First-principles data

| crystal | symmetry | case | method | remark | result |
|---|---|---|---|---|---|
| copper diarsenate | #15 | - | r2SCAN+U | - | calculated least direct gap 2.57 eV |
| Na2Ca6Mg3MnIr4O24 | #2 | - | r2SCAN meta-GGA | - | formation energy -2.09 eV per atom |
| Li4AgTiSi2O9 | P4mm | - | HSE06 hybrid DFT | - | magnetic moment 0.00 μB per atom |
| CaMg5Bi3 | #149 | - | r2SCAN meta-GGA | - | formation energy -0.44 eV per atom |
| KCaRu4P4 | P4/mmm | - | r2SCAN meta-GGA | - | formation energy -0.90 eV per atom |
| CrHfO5 | #85 | - | r2SCAN+rVV10 | - | magnetic moment 0.00 μB per atom |
| niobium dinitride | #139 | - | r2SCAN meta-GGA | - | density 5.73 g/cm³; energy above competing phases 196 meV/atom; cohesive energy 6.10 eV/atom; states at Fermi level 0.51 per eV per atom |
| V3ZnN | #166 | double counting: fixed, bands: pbesol, kelvin: 600 | PBEsol+DMFT at 600 K with a fixed double counting, paramagnetic | - | paramagnet's gap by DMFT 0.0 eV; mass enhancement by DMFT 1.50; electronic heat capacity coefficient γ by DMFT, per formula unit 30.8 mJ/(mol K²); paramagnet's largest lasting local moment along one axis by DMFT 0.50 μB; largest instantaneous local moment along one axis by DMFT 1.95 μB |
| CoMnO2 | Pmn21 | - | r2SCAN meta-GGA | - | shear modulus 22 GPa; Young's modulus 62 GPa |
| NiSc2O4 | #166 | - | r2SCAN+U | the magnetic order is undecided | magnetic moment 0.29 μB per atom |
| RuAu3P3 | #4 | - | r2SCAN+rVV10 | - | density 11.52 g/cm³; energy above competing phases 68 meV/atom; cohesive energy 4.39 eV/atom; states at Fermi level 0.17 per eV per atom |
| CuCo2Se3 | #12 | - | PET-OMat, harmonic, on a structure that the potential relaxed and DFT didn't | - | lowest optical phonon at Γ (negative if imaginary) by a learned potential 11 cm⁻¹; highest phonon at Γ without the LO shift by a learned potential 261 cm⁻¹; lowest phonon among the waves that double the cell (negative if imaginary) by a learned potential 5 cm⁻¹; most imaginary phonon (negative, or 0 if there is none) by a learned potential 0 cm⁻¹; top of the phonon spectrum by a learned potential 261 cm⁻¹; mean phonon frequency by a learned potential 155 cm⁻¹ |
| VCr3Ni3 | #38 | - | r2SCAN meta-GGA | the magnetic order is undecided | largest atomic moment 2.50 μB; magnetisation 0.09 T; size of the spin polarisation at Fermi level 5 % |
| Nb2Fe | #136 | double counting: fixed, bands: r2scan, kelvin: 600 | r2SCAN+DMFT at 600 K with a fixed double counting, paramagnetic | - | paramagnet's gap by DMFT 0.0 eV; mass enhancement by DMFT 1.50; electronic heat capacity coefficient γ by DMFT, per formula unit 10.4 mJ/(mol K²); paramagnet's largest lasting local moment along one axis by DMFT 0.90 μB; largest instantaneous local moment along one axis by DMFT 2.00 μB |
| SrMg3In | P63mc | - | r2SCAN meta-GGA | - | density 3.30 g/cm³; energy above competing phases 56 meV/atom; cohesive energy 2.07 eV/atom; states at Fermi level 0.46 per eV per atom |
| Ag2GaAlS4 | #82 | - | r2SCAN meta-GGA | - | calculated band gap 2.04 eV |